First-principles data

crystal, case, theory, remark, net Bader charge of the silicon atom in the ground state [e], "Q_Bader of Si (final state, incl. core-hole charge) [e]"
"dried amorphous SiO2, with strained, exposed Si and 1.4 free OH per nm²", "surface Si atom (bonded to 4 O, and to S of the adsorbate; 1.5 Å below the adsorbate-free surface's top heavy atom) beside intact adsorbed HexSH, coverage 0.69 per nm²", r2SCAN on r2SCAN+rVV10 geometries, "one small patch, and a learned potential made the glass; the surface is metastable, as it has a lower form", 3.15, 3.05